Calculated properties

compound	symmetry	system	method	remark	result
InGa2AlAs4	P-4m2, tetragonal	-3.6% [100] uniaxial strain	PBE+D3(BJ)	-	energy relative to the unstrained cell 10.57 meV/atom; uniaxial stress, positive in tension -3.808 GPa
Hf2Ti2S4TeSe3	-	2D form, uniaxially strained by +0.75% along a shortest lattice vector	PET-OMAD-S (machine-learned potential)	-	energy relative to the unstrained cell 0.371 meV/atom; uniaxial stress, positive in tension 0.441 N/m
Nb2MoVO8	Pm, monoclinic	+2% [100] uniaxial strain	MACE-MPA-0 (machine-learned potential)	doubtful: it relaxed to a cell whose proportions differ from the given one's by over 8%	energy relative to the unstrained cell 1.341 meV/atom; uniaxial stress, positive in tension 1.772 GPa
In6Se7	P21/m, monoclinic	ε_biax = -0.75% in the (100) plane	DFT (PBEsol)	-	energy relative to the unstrained cell 0.656 meV/atom; mean in-plane stress, positive in tension -0.533 GPa
ordered In0.5Ga0.5Sb	P3m1, trigonal	ε_biax = -3.6% in the (10-10) plane	DFT-LDA	-	energy relative to the unstrained cell 25.85 meV/atom; mean in-plane stress, positive in tension -3.799 GPa
ordered Cd0.2Zn0.8S	R3m, rhombohedral	[0001]–[1-100] shear strain: +1.5%	PET-MAD-S 1.6 (machine-learned potential)	-	energy relative to the unstrained cell 0.291 meV/atom; shear stress 0.322 GPa
B2 ZrCu	-	ε_biax = -1.5% in the (001) plane	CHGNet 0.3.0 (machine-learned potential)	-	energy relative to the unstrained cell 1.440 meV/atom; mean in-plane stress, positive in tension -0.847 GPa
InGaAl2O6	Cm, monoclinic	ε_biax = +1.5% in the (100) plane	SevenNet-l3i5 (machine-learned potential)	-	energy relative to the unstrained cell 3.907 meV/atom; mean in-plane stress, positive in tension 3.699 GPa
rutile SnO2	-	ε_biax = -1.6% in the (001) plane	rigid-ion Morse (force field)	-	energy relative to the unstrained cell 7.986 meV/atom; mean in-plane stress, positive in tension -6.849 GPa
Li2SbNbO6	R-3, rhombohedral	+1.5% [0001] uniaxial strain, lateral dimensions fixed	MACE-MPA-0 (machine-learned potential)	-	energy relative to the unstrained cell 1.851 meV/atom; uniaxial stress, positive in tension 3.511 GPa
Fe2Ni5	R-3m	+1.5% biaxial strain in the (11-20) plane	MACE-MPA-0 (machine-learned potential)	-	energy relative to the unstrained cell 5.774 meV/atom; mean in-plane stress, positive in tension 5.385 GPa
InGaO3	P63/mmc, hexagonal	+1.6% biaxial strain parallel to (0001), zero out-of-plane strain	PET-MAD-S 1.6 (machine-learned potential)	-	energy relative to the unstrained cell 7.806 meV/atom; mean in-plane stress, positive in tension 6.536 GPa